Crystal & System & Theory & Remark & Uncorrected reaction energy for adding oxygen to the stoichiometric interface from O₂ at 0 K [eV per O added] \\
\hline
short-circuited Ru(0001)/HfO₂(111)/Ru(0001) capacitor with a polar Pca2_1 film & 6 cation planes thick, hcp Ru strained to fit the film, abrupt single-domain model, polarization counted from cubic fluorite, with 1/2 O added for each outermost cation at its top interface, polarized away from the top interface & r2SCAN+rVV10 & not checked against measurements; includes any change in the interface's reconstruction & -2.63 \\
short-circuited W(110)/HfO₂(001)/W(110) capacitor with a polar Pca2_1 film & 8 cation planes thick, bcc W strained to fit the film, abrupt single-domain model, polarization counted from cubic fluorite, with 1/2 O added for each outermost cation at its top interface, polarized toward the top interface & r2SCAN+rVV10 & not checked against measurements; includes any change in the interface's reconstruction & -4.30 \\
short-circuited Ru(0001)/ZrO₂(111)/Ru(0001) capacitor with a polar Pca2_1 film & 6 cation planes thick, hcp Ru strained to fit the film, abrupt single-domain model, polarization counted from cubic fluorite, with 1/2 O added for each outermost cation at its top interface, polarized toward the top interface & PBEsol on r2SCAN+rVV10 geometries & not checked against measurements; includes any change in the interface's reconstruction & -3.07 \\
short-circuited W(110)/ZrO₂(001)/W(110) capacitor with a polar Pca2_1 film & 8 cation planes thick, bcc W strained to fit the film, abrupt single-domain model, polarization counted from cubic fluorite, with 1/2 O added for each outermost cation at its top interface, polarized away from the top interface & PBEsol with a finer k-mesh on r2SCAN+rVV10 geometries & not checked against measurements; includes any change in the interface's reconstruction & -3.92 \\
zero-bias junction of w-Al₀.₆₇Sc₀.₃₃N(0001) with Ti-terminated TiN(111) on both sides & 8 cation planes thick, ordered alloy with zigzag chains of the rarer cation, rock-salt TiN strained to fit the film, single domain, with 1/3 O added for each outermost cation at its top interface, polarized away from the top interface & r2SCAN+rVV10 & not checked against measurements; the electrode is strained by up to 5.6%; an interface reacted; includes any change in the interface's reconstruction & -4.42 \\
short-circuited Rh(111)/Hf₀.₅Zr₀.₅O₂(111)/Rh(111) capacitor with the film in the ferroelectric Pca2_1 phase & 6 cation planes thick, ordered alloy, fcc Rh strained to fit the film, abrupt single-domain model, polarization counted from cubic fluorite, with 1/2 O added for each outermost cation at its top interface, polarized away from the top interface & PBEsol on r2SCAN+rVV10 geometries & not checked against measurements; includes any change in the interface's reconstruction & -1.68 \\